First-principles data

## Be$_4$CdZn$_3$Te$_8$ [#156]
DFT-PBEsol results
bulk modulus: 52 GPa

## YZn$_5$Sb [#123]
DFT-PBEsol results
bulk modulus: 67 GPa